{"compound": "RuF5* + B* → RuF4* + BF* on Ru(0001) predosed to 23.6 B per nm²", "system": "surface cell area 1.02 nm²", "method": "harmonic transition-state theory on rev-vdW-DF2", "remark": "this method missed its lab check on clean surfaces' barriers; the surface itself rearranges; the layer rearranges into a higher form than its reference, and a lower one may exist; an adsorbed state may be short-lived; it may split as it lands; the layer has a lower arrangement that the search missed; the search may have missed a lower arrangement of the layer; only an estimate, as no saddle converged; may be too fast, as any rise to the separated fragments isn't counted", "common logarithm of the rate constant of the forward reaction in s⁻¹ per site, at 200 °C and unit coverages": 13.0, "common logarithm of the rate constant of the forward reaction in s⁻¹ per site, at 300 °C and unit coverages": 13.1, "common logarithm of the rate constant of the forward reaction in s⁻¹ per site, at 400 °C and unit coverages": 13.1}
{"compound": "CH2C(ads) → CHC(ads) + H(ads) on the Ir(100) surface", "method": "harmonic transition-state theory on RPBE//rev-vdW-DF2", "log10 of the forward rate constant in s⁻¹ at 200 °C": 8.7, "log10 of the forward rate constant in s⁻¹ at 300 °C": 9.4, "log10 of the forward rate constant in s⁻¹ at 400 °C": 10.0, "log10 of the site-normalized backward rate constant in s⁻¹ at unit coverages, 300 °C": 6.4}
{"compound": "reaction Ti(N(CH3)2)2Cl2* → Ti(N(CH3)2)Cl2* + N(CH3)2* on Si-terminated C54-TiSi2(111) precovered with 7.3 CH3 per nm²", "system": "surface cell area 1.36 nm²", "method": "harmonic transition-state theory on optB88-vdW//rev-vdW-DF2", "remark": "the same calculation in rev-vdW-DF2 missed its lab check on clean surfaces' barriers; the surface itself rearranges; the layer rearranges into a lower form than its reference; an adsorbed state may be short-lived; the layer has a lower arrangement that the search missed; counts from the reactant's rearranged layer; the top may be too high, as its layer is in a higher form than the reactant's; may include a further rebuilding of the surface; a lower path, on which other bonds change too, may exist; may be too fast, as any rise to the separated fragments isn't counted", "log10 of the forward rate constant in s⁻¹ at 200 °C": -25.2, "log10 of the forward rate constant in s⁻¹ at 300 °C": -19.2, "log10 of the forward rate constant in s⁻¹ at 400 °C": -14.9}
{"compound": "the reaction Co(acac)2* → Co(acac)* + acac* on Al/Co-terminated CoAl(110)", "system": "acac: acetylacetonate", "method": "harmonic transition-state theory on rev-vdW-DF2", "remark": "this method missed its lab check on barriers; the program warned about an electronic state", "log10 of the forward rate constant in s⁻¹ at 200 °C": 0.2, "log10 of the forward rate constant in s⁻¹ at 300 °C": 2.8, "log10 of the forward rate constant in s⁻¹ at 400 °C": 4.6, "log10 of the site-normalized backward rate constant in s⁻¹ at unit coverages, 300 °C": -1.5}
{"compound": "reaction cyclo[C(CH2)CCHCHCH]* → cyclo[C(CH)CCHCHCH]* + H* on Si-terminated PtSi(011) (axes b < a < c) precovered with 15.8 Si per nm²", "system": "surface cell area 1.58 nm²", "method": "harmonic transition-state theory on optB88-vdW//rev-vdW-DF2", "remark": "the same calculation in rev-vdW-DF2 missed its lab check on clean surfaces' barriers; the surface itself rearranges; the layer rearranges into a higher form than its reference, and a lower one may exist; the search may have missed a lower arrangement of the layer", "log10 of the forward rate constant in s⁻¹ at 200 °C": 1.2, "log10 of the forward rate constant in s⁻¹ at 300 °C": 3.3, "log10 of the forward rate constant in s⁻¹ at 400 °C": 4.7}
{"compound": "Si2Cl6* dissociation to SiCl2SiCl3* + Cl* on the (10-12) face of Si-terminated TaSi2 carrying 6.5 CH3O per nm²", "system": "surface cell area 1.53 nm²", "method": "harmonic transition-state theory on RPBE//rev-vdW-DF2", "remark": "the surface itself rearranges; the barrier may be too low, as DFT didn't follow the whole path; may be too fast, as any rise to the separated fragments isn't counted; the reactant is unbound in this method, so this means little", "log10 of the forward rate constant in s⁻¹ at 200 °C": -6.2, "log10 of the forward rate constant in s⁻¹ at 300 °C": -2.8, "log10 of the forward rate constant in s⁻¹ at 400 °C": -0.5}
{"compound": "surface dissociation step Hf(NH3)Br* + * → Hf(NH2)Br* + H* on Hf/N-terminated HfN(100)", "method": "harmonic transition-state theory on rev-vdW-DF2", "remark": "this method missed its lab check on barriers; the barrier may be too low, as DFT didn't follow the whole path", "log10 of the forward rate constant in s⁻¹ at 200 °C": 10.3, "log10 of the forward rate constant in s⁻¹ at 300 °C": 10.6, "log10 of the forward rate constant in s⁻¹ at 400 °C": 10.8, "log10 of the site-normalized backward rate constant in s⁻¹ at unit coverages, 300 °C": -5.2}
{"compound": "reaction Mo(N(CH3)2)4* → Mo(CH3NCH2)(N(CH3)2)3* + H* on Mo/Si-terminated tetragonal MoSi2(110)", "method": "harmonic transition-state theory on r2SCAN+rVV10//rev-vdW-DF2", "remark": "the same calculation in rev-vdW-DF2 missed its lab check on barriers", "log10 of the forward rate constant in s⁻¹ at 200 °C": 6.9, "log10 of the forward rate constant in s⁻¹ at 300 °C": 8.0, "log10 of the forward rate constant in s⁻¹ at 400 °C": 8.7, "log10 of the site-normalized backward rate constant in s⁻¹ at unit coverages, 300 °C": 7.2, "log10 of the probability of reaction per surface impingement from the gas at 300 °C": 0.0}
{"compound": "MoBr4* + Si* → MoBr3* + SiBr* on Mo(110) predosed to 10.7 Si per nm²", "system": "surface cell area 1.12 nm²", "method": "harmonic transition-state theory on r2SCAN+rVV10//rev-vdW-DF2", "remark": "the same calculation in rev-vdW-DF2 missed its lab check on clean surfaces' barriers; an adsorbed state may be short-lived; may be too fast, as any rise to the separated fragments isn't counted", "common logarithm of the rate constant of the forward reaction in s⁻¹ per site, at 200 °C and unit coverages": 8.5, "common logarithm of the rate constant of the forward reaction in s⁻¹ per site, at 300 °C and unit coverages": 9.2, "common logarithm of the rate constant of the forward reaction in s⁻¹ per site, at 400 °C and unit coverages": 9.6}
{"compound": "the reaction Rh(acac)(CO)2* → Rh(acac)(CO)* + CO* on Rh(111) precovered with 11.4 Al per nm²", "system": "1.57 nm² cell, acac: acetylacetonate", "method": "harmonic transition-state theory on r2SCAN+rVV10//rev-vdW-DF2", "remark": "the same calculation in rev-vdW-DF2 missed its lab check on clean surfaces' barriers; the surface itself rearranges; a bond is so stretched that an adsorbate may be little more than its pieces; it may split as it lands; the layer has a lower arrangement that the search missed; the search may have missed a lower arrangement of the layer; the slab's lower magnetic state isn't used; may be too fast, as any rise to the separated fragments isn't counted", "log10 of the forward rate constant in s⁻¹ at 200 °C": 6.0, "log10 of the forward rate constant in s⁻¹ at 300 °C": 7.2, "log10 of the forward rate constant in s⁻¹ at 400 °C": 8.0}
{"compound": "reaction Al(EtCp)Cl* → Al(EtCp)* + Cl* on Al-terminated NiAl(100)", "method": "harmonic transition-state theory on optB88-vdW//rev-vdW-DF2", "remark": "the same calculation in rev-vdW-DF2 missed its lab check on barriers; an adsorbate's ring lies on the surface, and has nearly left its metal", "log10 of the forward rate constant in s⁻¹ at 200 °C": 8.3, "log10 of the forward rate constant in s⁻¹ at 300 °C": 9.1, "log10 of the forward rate constant in s⁻¹ at 400 °C": 9.7, "log10 of the site-normalized backward rate constant in s⁻¹ at unit coverages, 300 °C": 8.1}
{"compound": "reaction Ni(dmap)* + H* → Ni* + Hdmap* on Al-terminated Ni2Al3(10-11)", "system": "Hdmap: 1-dimethylamino-2-propanol, dmap: 1-dimethylamino-2-propoxide", "method": "harmonic transition-state theory on rev-vdW-DF2", "remark": "this method missed its lab check on barriers; the saddle is only one stage's, and another may be higher; DFT didn't follow the whole path", "common logarithm of the rate constant of the forward reaction in s⁻¹ per site, at 200 °C and unit coverages": -9.4, "common logarithm of the rate constant of the forward reaction in s⁻¹ per site, at 300 °C and unit coverages": -5.5, "common logarithm of the rate constant of the forward reaction in s⁻¹ per site, at 400 °C and unit coverages": -2.7, "log10 of the site-normalized backward rate constant in s⁻¹ at unit coverages, 300 °C": 12.4}
{"compound": "transfer of one hydrogen atom from SiH2I2* to the surface, leaving SiHI2*, on Co/Si-terminated CoSi(100) at an initial coverage of 20.5 Co* per nm²", "system": "surface cell area 1.17 nm²", "method": "harmonic transition-state theory on rev-vdW-DF2", "remark": "this method missed its lab check on clean surfaces' barriers; an adsorbed state may be short-lived; it may split as it lands; the saddle is mainly another motion than the bond's breaking; further bonds break past the saddle", "log10 of the forward rate constant in s⁻¹ at 200 °C": 12.1, "log10 of the forward rate constant in s⁻¹ at 300 °C": 12.2, "log10 of the forward rate constant in s⁻¹ at 400 °C": 12.3}
{"compound": "surface reaction Al(CH3)3(ad) → Al(CH3)2(ad) + CH3(ad) on Al-terminated Al3Ti(110) after deposition of 17.1 Al atoms/nm²", "system": "surface cell area 1.4 nm²", "method": "harmonic transition-state theory on optB88-vdW//rev-vdW-DF2", "remark": "the same calculation in rev-vdW-DF2 missed its lab check on clean surfaces' barriers; the surface itself rearranges", "log10 of the forward rate constant in s⁻¹ at 200 °C": 12.0, "log10 of the forward rate constant in s⁻¹ at 300 °C": 12.2, "log10 of the forward rate constant in s⁻¹ at 400 °C": 12.4, "log10 of the site-normalized backward rate constant in s⁻¹ at unit coverages, 300 °C": 11.5, "log10 of the probability of reaction per surface impingement from the gas at 300 °C": 0.0}
{"compound": "elementary step AlCl3F* → AlCl3* + F* on D0₂₃-type ZrAl3(110) with Al termination", "method": "harmonic transition-state theory on RPBE//rev-vdW-DF2", "log10 of the forward rate constant in s⁻¹ at 200 °C": 12.0, "log10 of the forward rate constant in s⁻¹ at 300 °C": 12.1, "log10 of the forward rate constant in s⁻¹ at 400 °C": 12.3, "log10 of the site-normalized backward rate constant in s⁻¹ at unit coverages, 300 °C": 8.9}
{"compound": "elementary step SiH2I2(ads) → SiHI2(ads) + H(ads) on Ni-terminated δ-Ni2Si(100) (cell axes b < a < c) at Ni precoverage of 22.9 nm⁻²", "system": "surface cell area 1.05 nm²", "method": "harmonic transition-state theory on optB88-vdW//rev-vdW-DF2", "remark": "the same calculation in rev-vdW-DF2 missed its lab check on clean surfaces' barriers; it may split as it lands; the saddle is mainly another motion than the bond's breaking; further bonds break past the saddle", "log10 of the forward rate constant in s⁻¹ at 200 °C": 12.1, "log10 of the forward rate constant in s⁻¹ at 300 °C": 12.2, "log10 of the forward rate constant in s⁻¹ at 400 °C": 12.3}
{"compound": "reaction Al(hfac)(CH3)* → Al(CH3)* + hfac* on Al/Cu-terminated θ-CuAl2(101)", "system": "hfac: hexafluoroacetylacetonate", "method": "harmonic transition-state theory on r2SCAN+rVV10//rev-vdW-DF2", "remark": "the same calculation in rev-vdW-DF2 missed its lab check on barriers; the saddle has no imaginary mode on a rigid slab", "log10 of the forward rate constant in s⁻¹ at 200 °C": -1.6, "log10 of the forward rate constant in s⁻¹ at 300 °C": 1.1, "log10 of the forward rate constant in s⁻¹ at 400 °C": 2.9}
{"compound": "the reaction Sc(N(CH3)2)3* → Sc(CH3NCH2)(N(CH3)2)2* + H* on Al/Sc-terminated Al3Sc(111) precovered with 5.4 C2H5 per nm²", "system": "2.03 nm² cell", "method": "harmonic transition-state theory on rev-vdW-DF2", "remark": "this method missed its lab check on clean surfaces' barriers; the barrier may be too high, as the path starts above the reactants' lowest state; may be too fast, as any rise to the separated fragments isn't counted", "log10 of the forward rate constant in s⁻¹ at 200 °C": 0.2, "log10 of the forward rate constant in s⁻¹ at 300 °C": 2.3, "log10 of the forward rate constant in s⁻¹ at 400 °C": 3.8, "base-10 logarithm of the reaction probability per incident gas molecule at 300 °C, if not blocked by the layer": -7.4}
{"compound": "reaction RuH2(PF3)4* → RuH2(PF3)3* + PF3* on Al-terminated RuAl(100) whose surface already holds 4.3 C2H5 per nm²", "system": "surface cell area 1.61 nm²", "method": "harmonic transition-state theory on optB88-vdW//rev-vdW-DF2", "remark": "the same calculation in rev-vdW-DF2 missed its lab check on clean surfaces' barriers; an adsorbed state may be short-lived; only a state on top of the layer, and a chemisorbed one may have been missed; the barrier may be too high, as the path starts above the reactants' lowest state; may be too fast, as any rise to the separated fragments isn't counted", "log10 of the forward rate constant in s⁻¹ at 200 °C": -1.1, "log10 of the forward rate constant in s⁻¹ at 300 °C": 1.3, "log10 of the forward rate constant in s⁻¹ at 400 °C": 2.9}
{"compound": "reaction Al(N(CH3)2)3Cl* → Al(N(CH3)2)3* + Cl* on Al/Cu-terminated η2-CuAl(001) (axes b < c < a)", "method": "harmonic transition-state theory on optB88-vdW//rev-vdW-DF2", "remark": "the same calculation in rev-vdW-DF2 missed its lab check on barriers", "log10 of the forward rate constant in s⁻¹ at 200 °C": 2.4, "log10 of the forward rate constant in s⁻¹ at 300 °C": 4.5, "log10 of the forward rate constant in s⁻¹ at 400 °C": 5.9, "log10 of the site-normalized backward rate constant in s⁻¹ at unit coverages, 300 °C": 3.4}
{"compound": "SiH4(ad) → SiH3(ad) + H(ad) on RuSi(110) (CsCl prototype, Ru/Si-terminated) with TMM precoverage 2.1 nm⁻²", "system": "0.97 nm² cell, tmm: trimethylenemethane", "method": "harmonic transition-state theory on optB88-vdW//rev-vdW-DF2", "remark": "the same calculation in rev-vdW-DF2 missed its lab check on clean surfaces' barriers; it may split as it lands", "log10 of the forward rate constant in s⁻¹ at 200 °C": 10.7, "log10 of the forward rate constant in s⁻¹ at 300 °C": 11.2, "log10 of the forward rate constant in s⁻¹ at 400 °C": 11.5}
{"compound": "the reaction MoCp2* → Mo(Cp)* + (Cp)* on Si-terminated Mo5Si3(110)", "method": "harmonic transition-state theory on rev-vdW-DF2", "remark": "this method missed its lab check on barriers; the barrier may be far too high, as the path may not begin at the reactant's lowest pose; the saddle is mainly another motion than the bond's breaking", "log10 of the forward rate constant in s⁻¹ at 200 °C": 2.9, "log10 of the forward rate constant in s⁻¹ at 300 °C": 4.8, "log10 of the forward rate constant in s⁻¹ at 400 °C": 6.2, "log10 of the site-normalized backward rate constant in s⁻¹ at unit coverages, 300 °C": 0.4}
{"compound": "surface dissociation step CH3N(CH3)CHCH* + * → CH3N(CH2)CHCH* + H* on Co/Si-terminated CoSi2(110)", "method": "harmonic transition-state theory on RPBE//rev-vdW-DF2", "log10 of the forward rate constant in s⁻¹ at 200 °C": 1.2, "log10 of the forward rate constant in s⁻¹ at 300 °C": 3.1, "log10 of the forward rate constant in s⁻¹ at 400 °C": 4.5, "log10 of the site-normalized backward rate constant in s⁻¹ at unit coverages, 300 °C": 9.9}
{"compound": "the reaction AlH2(iPr-amd)* → AlH(iPr-amd)* + H* on Co(0001)", "system": "iPr-amd: N,N'-diisopropylacetamidinate", "method": "harmonic transition-state theory on optB88-vdW//rev-vdW-DF2", "remark": "the same calculation in rev-vdW-DF2 missed its lab check on barriers", "log10 of the forward rate constant in s⁻¹ at 200 °C": 11.7, "log10 of the forward rate constant in s⁻¹ at 300 °C": 11.8, "log10 of the forward rate constant in s⁻¹ at 400 °C": 11.9, "log10 of the site-normalized backward rate constant in s⁻¹ at unit coverages, 300 °C": 13.1}